Simulation summary

## gaseous NbF4Br
PBE0-D3(BJ) results
closest Nb-F separation between the central atom and its ligands: 1.834 Å
longest niobium-fluorine distance from centre to ligand: 1.861 Å
d_Nb-Br (central atom-ligand bond): 2.404 Å
central Nb atomic charge from intrinsic atomic orbitals: 1.97 e
QTAIM charge on the central Nb: 2.93 e

## NaCl-type lanthanum antimonide, r2SCAN structure
PBEsol results
remark: without dispersion, so weakly bound layers or chains may lie too far apart
average carrier speed at the Fermi level: 4.87 ×10⁵ m/s

## alpha-quartz SiO2 (space group P3221), Sn on Si's site next to a vacancy of O, charge -1, spin 1/2, about C1 symmetry, nucleus: Si with 3 O at 1.63 to 1.64 Å, 2.7 Å from the atom with the most spin
HSE06 results
spin density integrated over the atom's Voronoi cell: 0.307 electrons
integrated s spin density inside the atomic PAW sphere: 0.086 electrons
l = 1 component of the spin population in the atom's PAW sphere: 0.087 electrons
integrated d spin density inside the atomic PAW sphere: 0.008 electrons

## (111) SrTiO₃/CaZrO₃ perovskite SL, 1 and 1 cation planes in turn, stress-free, space group Pc
r²SCAN+rVV10 results
remark: not checked against measurements
effective coordination number (ECoN) of Ca: 7.2
maximum displacement of calcium atoms from their ideal sites: 0.27 Å
average Zr bond length: 2.086 Å
minimum Zr bond distance d_min: 2.076 Å
effective coordination number (ECoN) of Zr: 6
maximum displacement of zirconium atoms from their ideal sites: 0.03 Å